First-principles data

Compound & Symmetry & Functional & Remark & Result \\
\hline
CdBe$_{5}$S$_{4}$Te$_{2}$ & P3m1, No. 156 & SCAN & - & directionally averaged hole effective mass (harmonic mean) 0.355 mₑ \\
B2CTe & I-42d & GLLB-SC & - & directionally averaged hole effective mass (harmonic mean) 0.414 mₑ \\
RbLi2InCl6 & R-3 & PBEsol & doubtful & directionally averaged hole effective mass (harmonic mean) 1.578 mₑ \\
Ga$_{2}$S$_{5}$ & C2/m, No. 12 & LDA & - & directionally averaged hole effective mass (harmonic mean) 0.824 mₑ; frequency of the highest optical mode at Γ in the computed cell 417.7 cm^-1 \\
NaCd2AlSe3S & Cm & mTASK & doubtful & directionally averaged hole effective mass (harmonic mean) 0.814 mₑ \\
SnHfO$_{3}$ & R3m, No. 160 & PBEsol & - & directionally averaged hole effective mass (harmonic mean) 0.882 mₑ; Hill-averaged shear modulus G$_{H}$ 56.70 GPa; E$_{VRH}$ 148.7 GPa; elastic stiffness c11 246.8 GPa; elastic stiffness c12 123.3 GPa \\
TiSiC$_{2}$ & R3m, No. 160 & LDA & doubtful & directionally averaged hole effective mass (harmonic mean) 1.754 mₑ \\
LiHfRhGe & F-43m & LMBJ & - & directionally averaged hole effective mass (harmonic mean) 0.545 mₑ \\
bismuth niobate (BiNbO$_{4}$) & I4$_{1}$/a, No. 88 & r2SCAN+rVV10 & - & directionally averaged hole effective mass (harmonic mean) 1.234 mₑ \\
CaCdHf$_{2}$O$_{6}$ & Imm2, No. 44 & r2SCAN & doubtful & directionally averaged hole effective mass (harmonic mean) 1.077 mₑ \\
Sb$_{3}$GaS$_{4}$Te$_{2}$ & Cm, No. 8 & rVV10 & doubtful & directionally averaged hole effective mass (harmonic mean) 0.385 mₑ \\
Rb2CaThS4 & P2/m & PBEsol & - & directionally averaged hole effective mass (harmonic mean) 1.121 mₑ; Hill-averaged shear modulus G$_{H}$ 23.53 GPa; E$_{VRH}$ 59.14 GPa; Poisson's ratio (Voigt–Reuss–Hill average) 0.257; longitudinal sound velocity v$_{l}$ (polycrystalline) 4.136 km s⁻¹ \\
Ca$_{2}$PtH$_{4}$ & I4/mmm, No. 139 & PBEsol & doubtful: the gap is so narrow that the bands may be inverted & directionally averaged hole effective mass (harmonic mean) 0.355 mₑ \\
ordered Ga$_{0.5}$Al$_{0.5}$P$_{0.5}$Sb$_{0.5}$ & P222$_{1}$, No. 17 & TASK & - & directionally averaged hole effective mass (harmonic mean) 0.230 mₑ \\
Cs2Na3LiBiAs & Pm & r2SCAN+D3(BJ) & doubtful & directionally averaged hole effective mass (harmonic mean) 0.354 mₑ \\
Cs$_{3}$La$_{3}$Te$_{5}$S & Cm, No. 8 & r2SCAN & doubtful & directionally averaged hole effective mass (harmonic mean) 0.862 mₑ \\
YSc$_{2}$Ga$_{3}$N$_{6}$ & P-3m1, No. 164 & r2SCAN+rVV10 & - & directionally averaged hole effective mass (harmonic mean) 0.555 mₑ \\
SrCaS2 & R-3m & r2SCAN & - & directionally averaged hole effective mass (harmonic mean) 0.544 mₑ \\
LiC2N3 & Cmcm & SOGGA & doubtful & directionally averaged hole effective mass (harmonic mean) 2.494 mₑ \\
Li$_{3}$Lu$_{2}$ScPt$_{3}$Si$_{3}$ & Imm2, No. 44 & r2SCAN+SOC & doubtful & directionally averaged hole effective mass (harmonic mean) 0.353 mₑ \\
Al3B2P5 & R3m & vdW-DF2 & - & directionally averaged hole effective mass (harmonic mean) 0.383 mₑ \\
disodium hexafluorozirconate (Na$_{2}$ZrF$_{6}$) & P-31m, No. 162 & LDA (VWN) & doubtful & directionally averaged hole effective mass (harmonic mean) 7.759 mₑ \\
BeHgZnTe$_{3}$ & Imm2, No. 44 & GAM & - & directionally averaged hole effective mass (harmonic mean) 0.142 mₑ \\
K2CdTiO4 & I-4 & LDA & doubtful & directionally averaged hole effective mass (harmonic mean) 4.750 mₑ \\